Crystal	Space group	Method	Remark	Magnetic moment [μB per atom]	lab value
scheelite-type ZnSrF₄	-	r²SCAN	-	0.0	-
monoclinic B₁₅AsN₁₆	C2/m, #12	HSE06+D3	-	0.0	-
tetragonal CoBaGeO	P4/nmm, #129	r2SCAN+rVV10	-	0.0	-
ilmenite-type MnNiO₃	R3̄, #148	r2SCAN+rVV10	-	0.2	saturation moment per atom = 0.088 μB (298 K, room temperature, not ground state)
cubic MoBaO₃	-	r²SCAN	-	0.0	-
Rb2MgCl4	I4/mmm	HSE06	-	0.0	-
CdAl3SnAs5	C222	r2SCAN+rVV10	-	0.0	-
Ag15AuGa8B8O32	I-4	r2SCANh	-	0.0	-
tetragonal Sn₃NiPr	I4mm, #107	r²SCAN	4f moments left out	0.0	-
InMo2O4	P-1	r²SCAN	-	0.0	-
Mg2CoCuSb2	P-4m2	r2SCAN+rVV10	-	0.0	-
triclinic CsH₂S₃	P1, #1	r2SCAN+rVV10	-	0.0	-
LaNi3Al2	P4/nmm	r²SCAN	the magnetic order is undecided	0.0	-
Bi2Mg8Te5	P3m1	r2SCAN+rVV10	-	0.0	-
orthorhombic CuY₂KSe₄	Cmcm, #63	r2SCAN+rVV10	-	0.0	-
trigonal Sb₄Te	P3m1, #156	r2SCAN+rVV10	-	0.0	-